Simulation summary

| crystal | symmetry | theory | E<sub>f</sub> [eV atom⁻¹] | expt. |
|---|---|---|---|---|
| NiRuP<sub>6</sub> | C2/m, no. 12 | DFT-r2SCAN | -0.46 | - |
| CaLa2AlBr3 | P4/mmm | r2SCAN+rVV10 | -1.48 | - |
| Pd<sub>7</sub>Sc<sub>2</sub>Nb<sub>12</sub>Mo<sub>8</sub>Se<sub>8</sub>S<sub>32</sub> | R3m, no. 160 | DFT-r2SCAN | -1.05 | - |
| Al<sub>4</sub>SiC<sub>4</sub> | P6<sub>3</sub>mc, no. 186 | DFT-HSE06 | -0.05 | - |
| HfNi<sub>3</sub>Cu<sub>2</sub> | R3m, no. 160 | DFT-r2SCAN | -0.29 | - |
| Be<sub>2</sub>SnSiN<sub>4</sub> | Pc, no. 7 | DFT-r2SCAN | -0.91 | - |
| Ba<sub>10</sub>V<sub>6</sub>O<sub>25</sub> | P-6, no. 174 | DFT-r2SCAN | -3.10 | - |
| YCoSi<sub>3</sub> | I4mm, no. 107 | DFT-r2SCAN | -0.62 | - |
| HgNi<sub>15</sub>TiSi<sub>7</sub>O<sub>32</sub> | Cm, no. 8 | r2SCAN+U | -1.99 | - |
| Bi<sub>2</sub>(SeO<sub>3</sub>)<sub>2</sub>(SeO<sub>4</sub>) | C2/c, no. 15 | DFT-r2SCAN | -1.01 | - |
| Ca<sub>6</sub>Cu<sub>6</sub>BiP<sub>5</sub> | P-62m, no. 189 | r2SCANh | -0.93 | - |
| CdCl<sub>2</sub> | P-3m1, no. 164 | r2SCAN+rVV10 | -1.43 | CdCl2 (R-3m): formation enthalpy -391 kJ/mol (298 K) |
| Li<sub>2</sub>Bi<sub>2</sub>GaO<sub>5</sub>(OH)<sub>5</sub> | P1, no. 1 | r2SCAN+D4 | -1.34 | - |
| Ta4Pt3Se6S8 | P-3 | DFT-r2SCAN | -0.87 | - |
| Ir<sub>2</sub>TaGa | Fm-3m, no. 225 | DFT-r2SCAN | -0.41 | - |
| Cs<sub>2</sub>NaTaTe<sub>4</sub> | P4<sub>2</sub>/nnm, no. 134 | r2SCAN+rVV10 | -0.90 | - |
| La4MgFe2O12 | R-3 | r2SCAN+U | -2.79 | - |
| Hf<sub>2</sub>Pt<sub>2</sub>In | P4<sub>2</sub>/mnm, no. 136 | DFT-r2SCAN | -1.03 | - |
| CsLaIr<sub>4</sub>Si<sub>4</sub> | P4/mmm, no. 123 | DFT-r2SCAN | -0.81 | - |
| HgCd2ZnTe4 | P-4m2 | r2SCAN+rVV10 | -0.42 | - |
| MgZnPN<sub>3</sub> | Cc, no. 9 | DFT-HSE06 | -0.74 | - |
| Mo<sub>6</sub>Ni<sub>16</sub>As<sub>7</sub> | Fm-3m, no. 225 | DFT-r2SCAN | -0.18 | - |
| Ba<sub>2</sub>LaFe<sub>3</sub>O<sub>8</sub> | P4/mmm, no. 123 | r2SCAN+U | -2.54 | - |
| Ni<sub>2</sub>P | Fm-3m, no. 225 | DFT-r2SCAN | -0.52 | Ni2P (P-62m): formation enthalpy -44 kcal/mol, or -0.636 eV/atom (298 K) |